Computed values

At the HSE level, Au2AgKSe2 (No. 12) shows a theoretical band gap of 2.15 eV.
According to r²SCAN, Cs2RbHgF5 (P4mm) has a theoretical band gap of 2.33 eV.
According to HSE06+D3, NaSbTeSe (No. 8) has a theoretical band gap of 0.43 eV.
At the r2SCAN+U level, Mn6CaO12 (No. 2) shows a theoretical band gap of 1.74 eV.
According to r2SCAN+U, β-VAg3O4 has a theoretical band gap of 0.86 eV.
In the lab, HgTe (F-43m) shows a band gap of 0.0 eV (300 K). At the G0W0 with spin-orbit coupling level, cinnabar HgTe (No. 152) shows a theoretical band gap of 0.94 eV.
At the HSE level, Mg2SiSe4 (No. 82) shows a theoretical band gap of 3.24 eV.
According to r2SCAN+rVV10, TiCsBr4 (No. 63) has a theoretical band gap of 0.78 eV.
According to HSE, Sr(NO2)2 (P-1) has a theoretical band gap of 4.46 eV.
At the r²SCAN level, RbGeF3 (R3c) shows a theoretical band gap of 4.98 eV.
According to HSE, K2MnSe2 (Ibam) has a theoretical band gap of 3.11 eV.
At the HSE level, Li4SeO5 (No. 15) shows a theoretical band gap of 4.97 eV.